DFT results

formula; space group; case; theory; remark; result; measured
BiSnSbTe4; -; Va_Te^{×} center (next to 3 Sb and 3 Sn) in a sheet, cell size N_atoms = 28; PBE; -; calculated gap between the highest occupied and lowest unoccupied levels 0.106 eV; -
alpha-GaN; -; Sn_Ga center, 1 of 18 replaced; mBJ; -; "calculated maximum gap around the Fermi energy 2.641 eV; calculated gap between the highest occupied and lowest unoccupied levels 0.000 eV"; undoped GaN (P63mc): band gap 3.39 eV (bulk)
InAlAsSb; R3m; (11-20) surface, 8.7 Å film; PBEsol; doubtful: it includes the strain energy of another functional's geometry; surface energy γ 0.4 J m-2; -
(100)-oriented tetragonal CsO2 surface; -; slab thickness = 8.9 Å; PBE+D3; -; surface energy γ 0.3 J m-2; -